Simulation summary

## FeAl2O4 (I41/amd), temperature: 300
Boltzmann equation in r2SCAN+U results
remark: without scattering by spins
κl,avg at T = 300 K from r²SCAN+U: 14.9 W m⁻¹ K⁻¹
smallest principal value of the lattice thermal conductivity tensor at 300 K from the Boltzmann transport equation with r²SCAN+U: 13.59 W m⁻¹ K⁻¹
lattice thermal conductivity anisotropy κ_max/κ_min at 300 K (r2SCAN+U, BTE): 1.14

## BaAu5 (P6/mmm, #191)
GGA-PBEsol results
K0: 106 GPa

## RaGe4O9 (P-6c2, #188)
HSE results
enthalpy of formation: -1.95 eV/atom

## TaRe (Pm-3m, #221)
r²SCAN results
theoretical density: 18.84 g/cm³
cohesive energy (E_coh): 8.26 eV/atom
electronic density of states at the Fermi level N(EF): 0.207 per eV per atom

## Be2GeO4 (Pnma, #62), temperature: 300
r²SCAN results
lattice thermal conductivity along the c axis at 300 K (BTE, r2SCAN): 35.04 W m⁻¹ K⁻¹
lattice thermal conductivity enhancement on isotopic purification at 300 K (r2SCAN): 8.7 %

## lanthanum arsenate (I4_1/amd, #141)
HSE results
calculated band gap Eg: 6.16 eV

## AuAlSnTe4 (I-4)
HSE06+D3 results
mean atomic volume: 30.5 Å^3/atom

## Tl2SrPbSi2Te6 (P-31c, #163)
r2SCAN+rVV10 results
calculated band gap Eg: 0.99 eV

## Ag2Au2SiSe4 (C2, #5)
r2SCAN+rVV10 results
theoretical density: 7.69 g/cm³
cohesive energy (E_coh): 3.50 eV/atom

## OsGaAl (Fdd2), (111) surface
r²SCAN results
remark: may be polar
specific surface energy: 2.07 J/m^2

## MgNiO2 (R-3m, #166), temperature: 300
r2SCAN+U results
Γ_4ph/Γ_total of heat-carrying phonons at 300 K (r2SCAN+U, BTE): 6.0 %
Λ50 (r2SCAN+U phonon BTE, 300 K): 46.9 nm
enhancement of lattice thermal conductivity by isotopic purification at 300 K (r2SCAN+U): 6.1 %

## BaVO3 (C2221)
r2SCAN+U results
magnetic moment per atom: 0.20 μB/atom